Calculated properties

With RPBE + defect scattering theory, we obtain for CaAl2 (Fd-3m, no. 227) (remark: not checked against measurements; this defect holds the excess only above a site fraction of about 9e-08 at 400 °C) an off-stoichiometry residual resistivity coefficient per at.% Ca excess, for Ca atoms occupying Al sites at low defect concentration of 15.6 micro-ohm cm.